Calculated properties

## gas-phase reaction IrCp(CO)(py) → IrCp(CO) + pyridine, py: pyridine
PBE0-D3(BJ) results
Ir-N bond distance to the departing ligand in the reactant complex: 2.044 Å
sum of Wiberg-Mayer bond orders to the leaving ligand: 0.51
relaxed force constant of the breaking bond: 211 N/m
q_Bader(LG), reactant (LG = leaving group): 0.06 e
electronic dissociation energy to unrelaxed fragments: 204 kJ mol⁻¹